DFT results

[GGA-PBEsol] zinc blende gallium arsenide (F-43m), Ni substitutional on Ga, charge -1, 2 unpaired electrons (remark: its small supercell probably lowers the symmetry; from a small supercell, whose images affect the defect strongly): distance from Ni to As (the 4 nearest As) = 2.31 Å